HSE06 predicts that N on O's site near the interface of amorphous HfO2 on amorphous InGa3Zn2O8 (1.9 Å into the amorphous HfO2 from interface 1, at a site bonded to 3 Hf + 1 Zn) (remark: one site in one model; a metastable level; this method missed its lab check) has a vertical level above valence band of amorphous InGa3Zn2O8 (charge 0 to -1) of 3.40 eV, a relaxation energy after the vertical transition (charge 0 to -1) of 1.29 eV, a vertical level above valence band of amorphous InGa3Zn2O8 (charge -1 to 0) of 1.02 eV, a relaxation energy after the vertical transition (charge -1 to 0) of 1.10 eV and a mass-weighted displacement ΔQ between the charge states (0/-1) of 4.2 amu^½ Å.